DFT results

Si in Fd-3m, ordered alloy with Ga on 1 of 16 Si sites, neutral Si15Ga cell of symmetry F-43m, in shear on (111) along [11-2], other stresses relaxed / r²SCAN / distance between the Si-Ga neighbours that the load stretches most (at 0% shear strain): 2.382 Å / distance between the Si-Ga neighbours that the load stretches most (at 1.4% shear strain): 2.383 Å / distance between the Si-Ga neighbours that the load stretches most (at 3.5% shear strain): 2.388 Å / distance between the Si-Ga neighbours that the load stretches most (at 7% shear strain): 2.396 Å / distance between the Si-Ga neighbours that the load stretches most (at 10.5% shear strain): 2.406 Å / distance between the Si-Ga neighbours that the load stretches most (at 14% shear strain): 2.414 Å